Computed values

| Compound | Functional | Surface energy σ [J m-2] |
|---|---|---|
| β-CuGaO₂(100) | r²SCAN+rVV10 | 1.02 |